First-principles data

## (110)-oriented AlCa2Sr surface [No. 99], 5.4-Å-thick slab
r2SCAN results
remark: doubtful
density of states within about 0.2 eV of the Fermi energy: 0.884 states/eV per atom

## NiPdCo2Fe4 [No. 99]
LDA results
density of states within about 0.4 eV of the Fermi energy: 0.996 states/eV per atom
spin polarization ratio near the Fermi energy: -56.29 %
largest on-site spin moment: 2.825 μ_B

## (311)-oriented α-Li2O surface, 13.8-Å-thick slab
PBEsol results
surface energy: 1.55 J m⁻²

## Au2TlRbI4 [No. 23]
optB88-vdW results
remark: doubtful
hole effective mass (harmonic mean over directions): 1.367 m_0

## Co2CuSn4 [R-3m], (0001) surface, 8.7 Å film
HSE03 results
computed band gap E_g: 0.00 eV

## (100)-oriented ordered Ta0.5Nb1.5C surface [No. 31], 4.6-Å-thick slab
HSE06 results
computed band gap E_g: 0.00 eV

## CaMg3Al8 [P3m1], neutral Al vacancy (site 4 of 4), 36-atom cell, from the pure elements
r2SCAN results
defect formation enthalpy ΔH_f: 0.62 eV

## SrGeF, (11-20) film, about 8 Å thick (on the ordered crystal's own axes), with Sn for the outermost Ge
r2SCAN results
electron affinity: 3.24 eV

## (010)-oriented Rh3Mn2Ge surface [No. 65], 6.4-Å-thick slab
HSE06 results
computed band gap E_g: 0.00 eV

## (111)-oriented L12-ordered Cu3Ag surface, 8.6-Å-thick slab
HSE06 results
density of states within about 0.2 eV of the Fermi energy: 0.130 states/eV per atom

## (100)-oriented PdYAs surface [No. 62], 6.9-Å-thick slab
rev-vdW-DF2 results
WF: 2.71 eV

## Ni4ScAs2 [No. 136], neutral nickel vacancy, 28-atom supercell
HSE06 results
density of states within about 0.4 eV of the Fermi energy: 0.493 states/eV per atom

## thortveitite-type Sc2Ge2O7 [C2/m], Si substituting for Ge, 1 in 6
HSE06 results
unit cell dimension a: 6.525 Å
b lattice parameter: 8.686 Å
unit-cell edge length c: 4.884 Å
average distance from the dopant site to its 4 nearest neighbors: 1.636 Å
per-atom volume change ΔV/V_0: -1.426 %

## SrAg2Te2 [P-3m1], (10-11) surface, 7.1 Å film
HSE06 results
surface energy: 0.19 J m⁻²

## cubic ZrBaO3 [No. 221], zirconium-site cerium, 1-in-7 replacement
B1WC results
computed largest eigenvalue gap in the neighborhood of the Fermi level: 4.235 eV
computed energy gap between occupied and unoccupied states: 4.235 eV
expt.: undoped ZrBaO3 (cubic perovskite, Pm-3m): band gap = 5.3 eV

## MnB [Cmcm], (001) surface, 13.2 Å film
HSEsol results
WF: 4.49 eV

## (11-20)-oriented ordered Zr0.5Ti0.5B2 surface [No. 191], 9.3-Å-thick slab
r2SCAN+D3(BJ) results
surface energy: 4.28 J m⁻²

## ordered SiS0.5Se1.5 [No. 8]
LDA results
remark: doubtful: it includes the strain energy of another functional's geometry
E_f: -0.44 eV/atom

## SrNa2O2 [No. 164]
r2SCAN results
computed largest eigenvalue gap in the neighborhood of the Fermi level: 3.396 eV
computed energy gap between occupied and unoccupied states: 3.396 eV

## (101)-oriented GaPtSi surface [No. 129], 10.1-Å-thick slab
HSE06 results
WF: 4.84 eV

## AgAu6Mg [No. 187], neutral gold vacancy (site 1 of 2), 24-site supercell, all Δμ = 0 relative to the elemental phases
r2SCAN+SOC results
remark: doubtful: it includes the strain energy of another functional's geometry
defect formation enthalpy ΔH_f: 0.64 eV

## Ni2CuAl4 [I4/mmm]
PBEsol results
computed band gap E_g: 0.00 eV

## CaZnSbH [R-3m], Te substituting for Sb, 1 in 8
HSE06 results
remark: doubtful: it includes the strain energy of another functional's geometry
energy of substitution: 0.28 eV

## HfNi2B2 [I4/mmm], (100) surface, 5.1 Å film
PBEsol results
density of states within about 0.2 eV of the Fermi energy: 0.865 states/eV per atom

## Ni3P [No. 63]
HSE06 results
density of states within about 0.2 eV of the Fermi energy: 0.287 states/eV per atom

## V2FeGa [Ama2], (110) surface, 9.3 Å film
r2SCAN results
surface energy: 2.61 J m⁻²

## (100)-oriented AlZnFe2 surface [No. 119], 7.2-Å-thick slab
vdW-DF2 results
computed band gap E_g: 0.00 eV

## (001)-oriented Ni6Pt2Fe surface [No. 12], 21.6-Å-thick slab
HSE06 results
remark: doubtful: it includes the strain energy of another functional's geometry
surface energy: 1.60 J m⁻²

## Nb2FeTe3S3 [No. 8]
HSE06 results
largest on-site spin moment: 2.922 μ_B

## CaMg5Y4 [P4/mmm]
PET-OMAD-S (machine-learned potential) results
G_Hill: 19.68 GPa
E_VRH: 50.14 GPa
elastic stiffness coefficient c11: 47.17 GPa
elastic stiffness coefficient c12: 31.97 GPa
elastic stiffness coefficient c13: 31.75 GPa
elastic stiffness coefficient c33: 47.20 GPa

## (100)-oriented Ga2CuPdCa surface [No. 119], 8.5-Å-thick slab
PET-MAD-S 1.6 (machine-learned potential) results
surface energy: 1.07 J m⁻²

## γ-H4NBr, 2D slab, 1-layer slab
LDA results
E_vac − E_VBM: 7.25 eV